DFT results

| Compound | Symmetry | System | Functional | Remark | Highest zone-center phonon [cm⁻¹] |
|---|---|---|---|---|---|
| C10H6Cl2N2S2 | P-1 | at 2 GPa | rVV10 | without LO-TO splitting | 3162 |